| compound | space group | case | theory | remark | result |
|---|---|---|---|---|---|
| CoRhSrO6 | P312, #149 | neutral strontium interstitial, 27-atom simulation cell | r2SCAN meta-GGA | doubtful: the average over energy may be far from the value at the Fermi level itself, and can even change the other way | average DOS within approximately ±0.4 eV of the Fermi level 0.538 states/eV per atom; spin polarization P close to the Fermi level -32.55 % |
| Zn6S2TeSe3 | P1 | - | r2SCAN meta-GGA | - | CBM effective mass 0.14 m0 |